Computed values

| Crystal | Case | Functional | Remark | Ru-C distance in the transition state (breaking bond) [Å] | Magnitude of the transition state's imaginary frequency (rigid slab) [cm-1] | Net Bader charge on the adsorbate in the transition state [e] | Zero-point correction to the forward barrier [eV] |
|---|---|---|---|---|---|---|---|
| the reaction Ru(EtCp)(dmpd)* → Ru(dmpd)* + (EtCp)* on Ru(10-15) precovered with 1.2 dmpd per nm² | 1.69 nm² cell, dmpd: 2,4-dimethylpentadienyl | rev-vdW-DF2 | the barrier may be far too high, as the path may not begin at the reactant's lowest pose | 2.74 | 121 | -0.79 | -0.03 |